{"compound": "(0001) NaNdS2 surface", "space_group": "#166", "system": "outermost layer half a layer of Na, subsurface S", "method": "r2SCAN", "outer atoms move out from slab middle (Na) [Å]": -0.44}
{"compound": "Cd2O3Zn", "space_group": "#44", "system": "Al dopant on a Zn site, defect formation energy minimized over growth conditions", "method": "r2SCAN with HSE06 band edges", "remark": "further charges may be stable; Its formation energy is below zero at every Fermi level, so either the crystal takes up this defect in bulk, or a competing phase that would limit it isn't listed", "formation energy with Fermi level in mid gap [eV]": -1.45}
{"compound": "IGZO", "space_group": "#10", "system": "complex of a Sn dopant on an In site and a vacant Zn site, compositionally ordered alloy", "method": "PBE0", "remark": "Sn_In–v_Zn can rearrange into a lower defect", "binding energy (positive if they attract) (Sn_In(+1) + v_Zn(-2) → Sn_In–v_Zn(-1)) [eV]": 0.71}
{"compound": "ZrCuSiAs-type LaMnAsO", "space_group": "P4/nmm", "system": "(100) surface, ending in LaMnAsO over LaMnAsO", "method": "r2SCAN", "surface energy [J/m2]": 1.14}
{"compound": "BaCl2·H2O", "space_group": "#62", "system": "vacant O site", "method": "HSE06", "remark": "further charges may be stable", "transition level above valence band (+2/0) [eV]": 1.96, "transition level below conduction band (+2/0) [eV]": 4.65}
{"compound": "(10-2) GdO9Ta3 surface", "space_group": "#11", "system": "outermost layer 2 O, subsurface 2 O and O, from the bulk band edges", "method": "r2SCAN", "electron affinity [eV]": 4.04}
{"compound": "(110) Co3Si5Y2 surface", "space_group": "#72", "system": "outermost layer Y, subsurface 2 Si", "method": "r2SCAN", "work function [eV]": 3.49}
{"compound": "F6HoNaRb2", "space_group": "#87", "system": "Ho-on-Na antisite defect", "method": "r2SCAN with HSE06 band edges", "remark": "further charges may be stable; 4f levels left out", "transition level above valence band (+2/+1) [eV]": 7.55, "transition level below conduction band (+2/+1) [eV]": 1.34, "transition level above valence band (+1/0) [eV]": 7.96, "transition level below conduction band (+1/0) [eV]": 0.93}
{"compound": "3C-silicon carbide", "space_group": "#216", "system": "Cl dopant on a C site", "method": "HSE06", "net spin moment (charge +3) [μB]": 0, "net spin moment (charge +2) [μB]": 1, "net spin moment (charge +1) [μB]": 0}
{"compound": "TlAgSe", "space_group": "Pnma", "system": "(100) surface, ending in half a plane of Tl over AgSe, AgSe and 2 Tl, from the bulk band edges", "method": "r2SCAN", "ionization energy [eV]": 4.13}
{"compound": "Cu2ZnSnSe2S2", "space_group": "Fmm2", "system": "(010) surface, ending in ZnSnS2 over Se, from the bulk band edges", "method": "HSE06", "ionization energy [eV]": 5.50}
{"compound": "(101) Ba2CaF2O2 surface", "space_group": "#139", "system": "outermost layer CaO, subsurface F, from the bulk band edges", "method": "r2SCAN", "electron affinity [eV]": 0.58}
{"compound": "Ga4Sb2SnTe", "space_group": "#121", "system": "neutral vacant Te site, Te-rich chemical potentials", "method": "r2SCAN+rVV10", "unrelaxed formation energy [eV]": 3.72, "change of net moment [μB]": 0.0}
{"compound": "(101) Mg2P4SiSn surface", "space_group": "#82", "system": "outermost layer half a layer of P, subsurface Mg, from the bulk band edges", "method": "r2SCAN", "ionization energy [eV]": 5.31}
{"compound": "Ti5GeSb2", "space_group": "I4/mcm", "system": "(101) surface, ending in Ti over Sb", "method": "r2SCAN", "tensile surface stress averaged over directions [N/m]": 1.5}
{"compound": "(001) Bi3S4 surface", "space_group": "#12", "system": "outermost layer half a layer of S, subsurface half a layer of Bi, half a layer of S and Bi", "method": "r2SCAN+rVV10", "surface energy [J/m2]": 0.42}
{"compound": "SmAgSi", "space_group": "P-62m", "system": "(10-10) surface, ending in half a plane of SmAgSi over Ag", "method": "r2SCAN", "tensile surface stress averaged over directions [N/m]": 0.2}
{"compound": "Mg3S4Zn", "space_group": "#215", "system": "Zn-on-S antisite defect, defect formation energy minimized over growth conditions", "method": "r2SCAN with HSE06 band edges", "remark": "further charges may be stable", "formation energy with Fermi level in mid gap [eV]": 2.90}
{"compound": "Ga5As3S3", "space_group": "Pmm2", "system": "Ga vacancy, site 1a at 0 0 0", "method": "r2SCAN with HSE06 band edges", "unpaired electrons (charge +1)": 0.00, "unpaired electrons (charge -1)": 0.00, "unpaired electrons (charge -2)": 1, "unpaired electrons (charge -3)": 0.00}
{"compound": "AgGaSe4Si", "space_group": "#82", "system": "vacant Si site", "method": "r2SCAN+rVV10 with HSE06 band edges", "remark": "further charges may be stable", "transition level above valence band (+2/+1) [eV]": 0.76, "transition level below conduction band (+2/+1) [eV]": 1.88, "transition level above valence band (+1/0) [eV]": 0.79, "transition level below conduction band (+1/0) [eV]": 1.85, "transition level above valence band (0/-1) [eV]": 1.21, "transition level below conduction band (0/-1) [eV]": 1.43}
{"compound": "(001) As4BeGe2Zn surface", "space_group": "#82", "system": "outermost layer half a layer of As, subsurface ZnGe and, on the other side, outermost layer half a layer of As, subsurface BeGe", "method": "r2SCAN", "mean surface energy [J/m²]": 0.92, "empty surface states below conduction bottom [eV]": 0.42, "mean tensile surface stress averaged over directions [N/m]": 0.9}
{"compound": "zirconium triselenide", "space_group": "#11", "system": "Se vacancy migration, path: the easiest", "method": "HSE06 on a learned potential's paths", "migration barrier [eV]": 1.78}
{"compound": "ternary skutterudite Ge3Ir2S3", "space_group": "#148", "system": "interstitial H atom", "method": "r2SCAN with HSE06 band edges", "transition level above valence band (+1/-1) [eV]": 0.24, "transition level below conduction band (+1/-1) [eV]": 1.35}
{"compound": "Al3As2CuSe2", "space_group": "#115", "system": "vacant Se site", "method": "r2SCAN with HSE06 band edges", "unpaired electrons (charge +2)": 0.00, "unpaired electrons (charge 0)": 0.00, "unpaired electrons (charge -1)": 1, "unpaired electrons (charge -2)": 0.00}